First-principles data

r²SCAN gives Hf4Fe3Rh [P4/mmm] an elastic modulus C33 of 261.5 GPa, an elastic modulus C44 of 66.80 GPa, a largest local spin magnetic moment μ_spin of 1.110 μB, a Poisson's ratio from the Hill-averaged bulk and shear moduli of 0.309, a polycrystalline longitudinal sound velocity of 4.494 km s⁻¹ and a shear sound speed (polycrystalline) of 2.365 km s⁻¹. GGA-PBEsol predicts that CaRu2BSi2 [#123] has an elastic modulus C33 of 288.5 GPa, an elastic modulus C44 of 70.13 GPa, a Poisson's ratio from the Hill-averaged bulk and shear moduli of 0.237, a polycrystalline longitudinal sound velocity of 7.235 km s⁻¹, a shear sound speed (polycrystalline) of 4.246 km s⁻¹ and a Debye temperature from elastic wave velocities of 571.6 K. GGA-PBEsol gives Hf7W6O30 [#143] an elastic modulus C33 of 190.7 GPa, an elastic modulus C44 of 80.74 GPa, a Poisson's ratio from the Hill-averaged bulk and shear moduli of 0.252, a polycrystalline longitudinal sound velocity of 4.951 km s⁻¹, a shear sound speed (polycrystalline) of 2.852 km s⁻¹ and a Debye temperature from elastic wave velocities of 393.8 K. GGA-PBEsol predicts that sodium aluminum tungstate [#164] has an elastic modulus C33 of 51.07 GPa, an elastic modulus C44 of 19.73 GPa, an optical transition energy (median) of 7.921 eV, a Poisson's ratio from the Hill-averaged bulk and shear moduli of 0.287, a polycrystalline longitudinal sound velocity of 4.138 km s⁻¹ and a shear sound speed (polycrystalline) of 2.261 km s⁻¹. r²SCAN predicts that magnesium telluride [#87] has an elastic modulus C33 of 93.70 GPa, an elastic modulus C44 of 6.35 GPa, a Poisson's ratio from the Hill-averaged bulk and shear moduli of 0.381, a polycrystalline longitudinal sound velocity of 3.401 km s⁻¹, a shear sound speed (polycrystalline) of 1.489 km s⁻¹ and a Debye temperature from elastic wave velocities of 158.6 K.